We ran MACE-MPA-0 (machine-learned potential) on ordered Hf0.5Ti0.5GeO4 [I-42m] and found that its E_f is -2.44 eV per atom.
When layered hexagonal AlN [P63/mmc] is calculated with DFT (PBEsol), the crystal density is 3.487 g/cm^3, the mean nearest-neighbour distance is 1.907 Å, the length of lattice vector a is 3.303 Å, the c-axis length is 4.131 Å and the shortest interatomic distance involving Al is 1.907 Å. Measurements on AlN (wurtzite, P63mc) find a density of 3.3 g/cm³ (298 K).
We ran rSCAN on Mn3Co3Sn2 [P-4m2] (-1.6% biaxial strain in the (001) plane) and found that its total magnetic moment per atom is 1.84 Bohr magnetons per atom.
When TiWMoSi6 [Fmm2] is calculated with rev-vdW-DF2, the mean atomic volume is 13.8 Å³ per atom.
We ran DFT (r2SCAN) on Tl3Mg [P6_3/mmc] (uniaxial [11-20] strain of +3%, laterally clamped) and found that its theoretical Eg is 0.00 eV.
We ran TPSS on Mg2Y [P63/mmc] and found that its theoretical Eg is 0.00 eV.
When a free-standing 2D crystal of In6Se5S is calculated with DFT (r2SCAN) (remark: doubtful), the hole effective mass (harmonic mean over directions) is 6.219 mₑ.
When SnGe2Si3N8 [Pm] is calculated with HSE06@PBE, the theoretical smallest direct gap is 4.040 eV.
We ran DFT (PBEsol) on chalcopyrite MgSiN2 [I-42d] (+0.8% uniaxial strain along [001]) and found that its mean atomic volume is 10.6 Å³ per atom.
We ran SCAN on 2H-silicon carbide [P6_3mc] (input structure: wurtzite (B4)) (remark: doubtful: it includes the strain energy of another functional's geometry) and found that its E_f is -0.34 eV per atom. In the lab, SiC (3C, F-43m) shows a formation enthalpy of -62.7 kJ/mol (298 K).
When NiHfO3 [R3c] is calculated with DFT (r2SCAN), the maximum local spin moment is 1.612 μB.
We ran r²SCAN+rVV10 on PtPdSi [F-43m] and found that its density of electronic states g(E) within roughly 0.2 eV on either side of the Fermi level is 0.438 states/eV per atom and its average vF is 6.702 10⁵ m/s.